non-crystalline SiO2 with 4.1 surface OH groups per square nanometer, reaction O-H* + TaCl5 → O-TaCl4* + HCl at a full inhibitor layer of (dimethylamino)trimethylsilane (bound by SiMe3(NMe2) + H* → SiC3H9* + C2H7N; 2.8 per nm²), slab cell with a surface area of 1.45 nm²
functional: r2SCAN+rVV10
remark: one patch of a glass that a learned potential made; the slab has a lower form
partial charge of the reacting O atom at the transition state from Bader analysis: -1.46 e
partial charge of the reacting H atom at the transition state from Bader analysis: 0.45 e
partial charge of the reacting Ta atom at the transition state from Bader analysis: 2.69 e
partial charge of the reacting Cl atom at the transition state from Bader analysis: -0.46 e